Computed values

Crystal, Symmetry, System, Functional, Remark, Result
AuAgCl₆, P312, ε_biax = +1.5% in the (0001) plane, HSE06, -, average volume per atom 25.4 Å^3/atom
ordered MgS₀.₅Se₀.₂₅Te₀.₂₅, P3m1, ε_biax = +1% in the (0001) plane, HSE06@PBE, -, calculated minimum direct band gap 2.313 eV
WNb₃S₇Te, Pm, pressurized to 3 GPa, r²SCAN+rVV10, -, average DOS within approximately ±0.4 eV of the Fermi level 0.547 states/eV per atom
MnNi₂, P2₁/m, "+3% strain along [100], no Poisson relaxation", MEAM (force field), -, E_strain 8.090 meV atom⁻¹; axial stress under uniaxial loading (tensile positive) 7.172 GPa
TaW₂Al₅, P4/mmm, -, PET-MAD-S 1.6 (machine-learned potential), without LO-TO splitting, highest optical phonon frequency at Γ 351 cm⁻¹
nitrogen dioxide (NO₂), P1̄, pressurized to 3 GPa, LDA, -, calculated energy gap 2.25 eV
PdNb2O6, C2/m, -, mBJ, "doubtful: a missing or small moment may come from starting with too little spin, or none", calculated energy gap 0.89 eV
MnNi₃Ga₂, P3̄m1, parallel spin configuration, OFR2, -, average DOS within approximately ±0.4 eV of the Fermi level 0.602 states/eV per atom; electron spin polarization in an energy window around EF -22.79 %; max. atomic spin moment ms 3.428 μB